Simulation summary

According to DFT-PBEsol, Rh4NiIn5 [P4/mmm] (remark: without LO-TO splitting) has a highest optical phonon frequency at Γ of 192 cm^-1.
According to DFT-PBEsol, Rb3LaCl6 [C2/m] (remark: without LO-TO splitting) has a highest optical phonon frequency at Γ of 250 cm^-1.